Simulation summary

MgSiN$_2$ (magnesium silicon nitride) (R-3m), Au substituting for Mg (Au$_{Mg}$), site fraction 1/7 / GGA-PBE / computed largest energy gap near the Fermi level 2.354 eV / computed electronic gap between occupied and empty levels 0.000 eV; vs experiment: undoped MgSiN2 (Pna21): band gap = 5.6 eV (X-ray emission and absorption)
CrMoAs2I2, sheet / revPBE (remark: doubtful: the cells may differ in a second way, such as a distortion that only some of them made, so their differences needn't come from the stated change) / net spin moment 0.45 Bohr magnetons per atom